At the Meep, on r²SCAN+U with the gap of VASP's G0W0 from r²SCAN level, inverse spinel NiFe$_2$O$_4$ (Imma) (gap: G0W0, wavelength: 248, period: 100, width: 30, height: 150) shows a wire-grid extinction ratio at 248 nm of 21.9 dB and a wire-grid transmittance at 248 nm of 47 %.
At the Meep, on r²SCAN level, B2 ScPt (Pm-3m) shows a wire-grid extinction ratio at 248 nm of 37.2 dB and a wire-grid transmittance at 248 nm of 47 %.
According to Meep, on r²SCAN+U with the gap of HSE06, Ba$_2$GdCu$_3$O$_6$ (P4/mmm) has a wire-grid extinction ratio at 248 nm of 9.0 dB and a wire-grid transmittance at 248 nm of 72 %.
According to Meep, on r²SCAN, Ca$_2$AlO$_4$ (I4/mmm) has a wire-grid extinction ratio at 248 nm of 0.0 dB and a wire-grid transmittance at 248 nm of 99 %.
At the Meep, on r²SCAN level, MgTi$_2$O$_4$ (R3m) shows a wire-grid extinction ratio at 248 nm of 5.9 dB and a wire-grid transmittance at 248 nm of 80 %.
At the Meep, on PBEsol level, ZrPdSb (Pnma) (gap: HSE06, wavelength: 248, period: 100, width: 30, height: 150) shows a wire-grid extinction ratio at 248 nm of 31.9 dB and a wire-grid transmittance at 248 nm of 44 %.
According to Meep, on r²SCAN, TiFeCo$_2$ (Fm-3m) has a wire-grid extinction ratio at 248 nm of 24.5 dB and a wire-grid transmittance at 248 nm of 57 %.
According to Meep, on r²SCAN, LaCd$_2$Al$_3$ (P6/mmm) has a wire-grid extinction ratio at 248 nm of 19.7 dB and a wire-grid transmittance at 248 nm of 53 %.
According to Meep, on r²SCAN with the gap of HSE06, CaHoFe$_2$O$_6$ (Pmn2$_1$) has a wire-grid extinction ratio at 248 nm of 13.8 dB and a wire-grid transmittance at 248 nm of 43 %.
According to Meep, on r²SCAN+U with the gap of HSE06, Rb$_2$Cu$_9$CdV$_6$O$_{26}$ (Pm) has a wire-grid extinction ratio at 248 nm of 13.4 dB and a wire-grid transmittance at 248 nm of 63 %.
According to Meep, on r²SCAN, ullmannite-type PdSbS (P213) has a wire-grid extinction ratio at 248 nm of 23.6 dB and a wire-grid transmittance at 248 nm of 44 %.
According to Meep, on r²SCAN+rVV10, Sn$_3$Te$_2$Se (Pnma) (gap: own, wavelength: 248, period: 100, width: 30, height: 150) has a wire-grid extinction ratio at 248 nm of 24.1 dB and a wire-grid transmittance at 248 nm of 50 %.